| Crystal | System | Theory | Calculated VBM–CBM gap [eV] |
|---|---|---|---|
| ordered InI0.5Cl0.5 | 2D sheet | HSE06 hybrid DFT | 2.64 |